Simulation summary

With RPBE ΔSCF on r2SCAN+rVV10 geometries, we obtain for a P atom (bonded to 4 Mo of the surface) of reacted PH3 (split into P (on Mo) and 3 × H (on Mo)) on uncovered (110) face of molybdenum (θ = 0.89 nm⁻²) (remark: its lab check passed, but had no case like this; other products may be lower) a P 2p3/2 BE (vs. E_F, one-point calibration to experiment) of 128.09 eV. Calculations on a surface P atom (bonded to 3 In; level with the surface's top heavy atom; one of 6 alike) of bare InP(110) surface with PBEsol ΔSCF on r2SCAN+rVV10 geometries yield a P 2p3/2 BE (vs. E_vac, one-point calibration to experiment) of 133.35 eV and a phosphorus 2p3/2 core-electron binding energy shift (ΔCEBE) from the same level in the substrate of -0.16 eV. With r2SCAN ΔSCF on r2SCAN+rVV10 geometries, we obtain for a P atom (bonded to 3 O of the surface) of reacted PCl3 (split into P (on O) and 3 × Cl (on Al)) on clean (0001)-oriented α-Al2O3 surface (θ = 0.73 nm⁻²) (remark: its lab check passed, but had no case like this; other products may be lower) a binding energy E_b of the phosphorus 2p3/2 level with respect to the vacuum level of the surface without adsorbates (calibrated to one measured line) of 138.27 eV. With r2SCAN ΔSCF on r2SCAN+rVV10 geometries, we obtain for a P atom (bonded to 3 H, and to Ru of the surface) of intact adsorbed PH3 on Ru(0001) with one fcc-bound H atom per top-layer Ru atom (θ = 0.99 nm⁻²) (remark: its lab check passed, but had no case like this) a P 2p3/2 BE (vs. E_F, one-point calibration to experiment) of 131.10 eV. Calculations on a P atom (bonded to 3 H, and to Hf of the surface) of intact adsorbed PH3 on HfO2(-111) (monoclinic, clean surface) (θ = 0.76 nm⁻²) with r2SCAN ΔSCF on r2SCAN+rVV10 geometries (remark: its lab check passed, but had no case like this) yield a binding energy E_b of the phosphorus 2p3/2 level with respect to the vacuum level of the surface without adsorbates (calibrated to one measured line) of 136.66 eV. Calculations on a P atom (bonded to 3 H, and to Ni of the surface) of intact adsorbed PH3 on bare NiSi(010), in the setting Pnma, whose b is the shortest axis (coverage 0.89 per nm²) with RPBE ΔSCF on r2SCAN+rVV10 geometries (remark: its lab check passed, but had no case like this; the thin slab distorts; the surface is metastable, as it has a lower form; at best metastable, as a reacted form is lower) yield a P 2p3/2 BE (vs. E_F, one-point calibration to experiment) of 130.83 eV.